{"formula": "zirconium monotelluride", "sg": "P-6m2, hexagonal", "case": "(0001) plane strained biaxially by +0.75%", "xc": "GGA-PBE", "εzz (z normal to the (0001) plane) [%]": -0.650}